tetragonal Al3Ag [#129], (100) surface plane, thickness t = 12.9 Å
functional: HSE06
remark: doubtful: it includes the strain energy of another functional's geometry
surface energy: 0.98 J/m²